Calculated properties

crystal	symmetry	theory	calculated VBM–CBM gap [eV]
tetragonal TlLiK₂F₆	No. 87	DFT (r2SCAN)	4.27
trigonal ScAu₃Cl₆	No. 163	hybrid DFT (HSE06)	2.61